## α-phase Ga2O3 (R-3c) where Zr occupies 1.56% of the Ga sites, dopant density 6.5 × 10²⁰ cm⁻³, periodic array of neutral dopants, at the undoped r2SCAN lattice, no spin-orbit coupling
r²SCAN results
remark: not checked against measurements
rigid-band Fermi level above the CBM of the pristine host at the same electron density: 0.883 eV
g(E_F) of the undoped host in the rigid-band model at equal electron concentration: 1.3e+21 per eV per cm³